formula & symmetry & theory & electron-phonon coupling parameter λel-ph \\
\hline
tetragonal PbMgLu & I4/mmm, tetragonal & linear response in r²SCAN & 0.189 \\